| formula | system | method | remark | result |
|---|---|---|---|---|
| fluorinated (111) face of bixbyite-structured Y2O3 carrying 3.1 bridging fluorine atoms per square nanometer | S atom (in C2H5S; bonded to C, and to 3 Y of the surface) of reacted EtSH (split into C2H5S (on Y) and H (on O)), coverage = 0.52/nm2 | r²SCAN ΔSCF on r²SCAN+rVV10 geometries | not checked against measurements; other products may be lower | binding-energy shift ΔEb of the S 2p3/2 photoelectron peak from that of S bound to H and C in gas-phase EtSH -3.06 eV; initial-state part of the S 2p3/2 shift (relative to S bonded to H and C in gaseous EtSH) -1.08 eV; final-state (screening) part of the S 2p3/2 shift (relative to S bonded to H and C in gaseous EtSH) -1.98 eV |
| clean Si0.5Ge0.5(100)-p(2×2) with buckled dimers | S atom (in F3S; bonded to 3 F, and to Ge of the surface) of reacted SF6 (split into F3S (on Ge), F (on Ge) and 2 × F (on Si)), coverage = 0.82/nm2 | HSE06 ΔSCF on r²SCAN+rVV10 geometries | not checked against measurements; one random arrangement of the alloy; other products may be lower; less sure, as electrons probably drifted into a level that the hole pulls down | S 2p3/2 binding energy shift relative to S bonded to 6 F in gas-phase SF6 -9.01 eV |
| hydroxylated (-111) surface of monoclinic ZrO2 with 4.5 bridging OH groups per nm² | S atom (bonded to H and C, and to Zr of the surface) of intact adsorbed PhSH, coverage = 0.75/nm2 | HSE06 ΔSCF on r²SCAN+rVV10 geometries | not checked against measurements; at best metastable, as a reacted form is lower | core-level S 2p3/2 binding-energy shift (relative to S bonded to H and C in gaseous PhSH) -0.52 eV |